the reaction Ni(CH3NC(CH3)NCH2)* → Ni* + CH3NC(CH3)NCH2* on Ni-terminated δ-Ni2Si(100) (axes b < a < c) was studied in optB88-vdW//rev-vdW-DF2 (remark: the same calculation in rev-vdW-DF2 missed its lab check), where its barrier height from the adsorbed reactant to the transition state equals 0.29 eV.
Within rev-vdW-DF2, cyclo[C(C(CH3)2)CHCHC(CH3)(O)CHCH]* → cyclo[C(C(CH2)(CH3))CHCHC(CH3)(O)CHCH]* + H* on Ru(10-11) (remark: this method missed its lab check) is found to have a barrier height from the adsorbed reactant to the transition state of 0.40 eV.
Within r²SCAN+rVV10//rev-vdW-DF2, CH3CHC(a) → CH2CHC(a) + H(a) on the Ir(211) facet (remark: the same calculation in rev-vdW-DF2 missed its lab check) is found to have a barrier height from the adsorbed reactant to the transition state of 0.39 eV.
the reaction Mo(CH2CHCH2)Cp(CO)* → Mo(CH2CHCH2)(Cp)* + CO* on Mo(110) was studied in RPBE//rev-vdW-DF2, where its barrier height from the adsorbed reactant to the transition state equals 0.84 eV.